DFT results

Within HSE, Mg₂GeSiAs₄ (I-42m) is found to have a calculated smallest direct gap of 0.522 eV. Mg₂ZnO₃ (magnesium zinc oxide) (P-6m2) (+1% equibiaxial strain in (0001)) was studied in HSE, where its calculated smallest direct gap equals 4.195 eV. Ba₂SrCaO₄ (barium strontium calcium oxide) (P2/m) was studied in TASK, where its calculated smallest direct gap equals 3.754 eV. Within r²SCAN, SrCaC₄N₄S₄ (C2) is found to have a calculated smallest direct gap of 4.097 eV.